| crystal | space group | case | functional | remark | result |
|---|---|---|---|---|---|
| Mo | Im-3m | randomly placed Zr atoms on Mo sites, 6.0 per 100 lattice sites | PBEsol | - | density of states at the Fermi level 0.54 states/(eV atom) |
| TiSi2 | Fddd | unsupported (001) film with a thickness of 1.07 nm, made, 5-atomic-layer slab with an ordered overlayer of 5.1 Cl atoms per nm² adsorbed on its upper surface, axes chosen so that a < b < c | r2SCAN | - | density of states at the Fermi level (per atom of the conductor) 0.298 states/(eV atom) |
| LaSi2 | I41/amd | randomly placed Si atoms on La sites, 6.2 per 100 lattice sites, or 19% of the La sites | PBEsol | many defects may have changed form on relaxing; not fully relaxed | density of states at the Fermi level 0.50 states/(eV atom) |
| Al2Sc | Fd-3m | unsupported (110) film with a thickness of 0.36 nm, made, atomic layers: 3, termination: Al on both faces | PBEsol on rescaled r2SCAN geometries | - | density of states at the Fermi level 1.08 states/(eV atom) |
| Rh | Fm-3m | randomly placed Ru atoms on Rh sites, 25.0 per 100 lattice sites | r2SCAN on PBEsol geometries | - | density of states at the Fermi level 1.1 states/(eV atom) |
| NbAs | I41md | unsupported (100) film with a thickness of 1.73 nm, made, 10-layer slab | PBEsol on rescaled r2SCAN geometries | functionals differ widely on its moments | density of states at the Fermi level 0.393 states/(eV atom) |
| TaN | P-6m2 | unsupported (0001) film with a thickness of 1.3 nm, made, 9 atomic layers thick, Ta-terminated top and bottom, top side covered with 6.7 ordered O adatoms per nm² | PBEsol + non-self-consistent spin-orbit coupling on rescaled r2SCAN geometries | a slightly lower magnetic state may exist | density of states at the Fermi level (per atom of the conductor) 0.289 states/(eV atom) |
| NbP | I41md | unsupported (100) film with a thickness of 1.84 nm, made, 11-layer slab | PBEsol on rescaled r2SCAN geometries | functionals differ widely on its moments | density of states at the Fermi level 0.220 states/(eV atom) |
| ZrSi2 | Cmcm | unsupported (110) film with a thickness of 1.19 nm, made, 20-layer slab, Si-terminated on both sides, outermost Si–Si interlayer spacing 0.37 Å before relaxation | r2SCAN | - | density of states at the Fermi level 0.276 states/(eV atom) |
| NiSi | Pnma | Mo randomly substituted for Ni, concentration 24% on the nickel sublattice, 12.0 per 100 sites overall | PBEsol | a cell changed shape, which a film might not allow | density of states at the Fermi level 0.41 states/(eV atom) |
| Al | Fm-3m | Ni randomly substituted for Al, N_defects/N_sites = 12.0/100 | LDA on PBEsol geometries | - | density of states at the Fermi level 0.40 states/(eV atom) |
| W | Im-3m | Pt randomly substituted for W, N_defects/N_sites = 3.0/100 | LDA on PBEsol geometries | - | density of states at the Fermi level 0.54 states/(eV atom) |
| Co2Si | Pnma | randomly placed Si atoms on Co sites, 12.0 per 100 lattice sites, or 18% of the Co sites, begun with parallel moments | PBEsol | any ferromagnetism of this host is weak, and may not be real; a cell changed shape, which a film might not allow | density of states at the Fermi level 0.67 states/(eV atom) |
| TaP | I41md | unsupported (001) film with a thickness of 0.57 nm, made, 4 atomic planes, different top and bottom terminations (top: Ta), ordered array of 9 N adatoms per nm² on the upper surface | r2SCAN | - | density of states at the Fermi level (per atom of the conductor) 0.870 states/(eV atom) |